First-principles data

- RbMnP3O9 (space group R3): r²SCAN+U VB1–VB2 splitting in the spin channel of the VBM 0.00 eV
- BaSrNbWO6 (space group F-43m): r²SCAN+U VB1–VB2 splitting in the spin channel of the VBM 0.46 eV